Computed values

We ran LDA on a (100)-oriented CoFeCaC2 surface (I-4m2) (t_film = 8.5 Å) and found that its density of electronic states g(E) within roughly 0.2 eV on either side of the Fermi level is 0.474 states/eV per atom. We ran r²SCAN on Ag4CuIn (Cm) and found that its lattice parameter a is 14.63 angstrom, its b-axis length is 2.990 angstrom and its unit-cell parameter c is 10.05 angstrom. We ran r²SCAN on MnFrBr3 (P63/mmc) (remark: not the ground state) and found that its volume per atom is 34 Å3/atom. We ran OFR2 on neutral antisite Pt on the Ag sublattice (next to 5 Ag and 7 Pt) in Ag5Pt7 (Pmm2) (Pt-rich environment, 36 atoms per supercell) (remark: doubtful: it includes the strain energy of another functional's geometry) and found that its energy of formation is 0.2 eV. When a (10-10)-oriented CrAuTe2 surface (R-3m) (t_film = 6.8 Å) is calculated with optPBE-vdW, the density of electronic states g(E) within roughly 0.2 eV on either side of the Fermi level is 0.423 states/eV per atom, the spin polarization near the Fermi level is 52.85 % and the maximum spin magnetic moment on a single atom is 3.512 μB. When Cd substituting for Ga in TlSe-type InGaSe2 (I4/mcm) (1 in 8) is calculated with r²SCAN, the lattice parameter a is 8.138 angstrom, the unit-cell parameter c is 6.205 angstrom, the ⟨d⟩ from the doped site to its 4 NNs is 2.629 angstrom and the per-atom volume change ΔV/V_0 is -0.584 %. We ran PET-MAD-S 1.6 (machine-learned potential) on a (11-20)-oriented sodium hydrosulfide surface (R3m) (t_film = 6.6 Å) and found that its surface energy σ is 0.3 J/m². We ran r²SCAN on a neutral S vacancy (site 5 of 5) in VW3S5Se3 (P3m1) (vs. pure elements, 36 atoms/cell) (remark: doubtful: it includes the strain energy of another functional's geometry) and found that its energy of formation is 3.4 eV.